Simulation summary

r2SCAN+rVV10 predicts that the reaction MoCl5 → MoCl4* + Cl* at a full inhibitor layer of hexanethiol (bound by HexSH + OH* → C6H13S* + H2O; 4.5 per nm²) on amorphous Al₂O₃ surface bearing 7.2 OH groups per nm² (1.11 nm² cell) (remark: a surface atom is drawn up, over an unknown barrier; an unconfirmed saddle; one patch of a glass that a learned potential made; the slab has a lower form) has a Bader charge of the reacting Al atom at the transition state of 2.52 e, a Bader charge of the reacting O atom at the transition state of -1.50 e, a Bader charge of the reacting Mo atom at the transition state of 2.13 e and a Bader charge of the reacting Cl atom at the transition state of -0.78 e.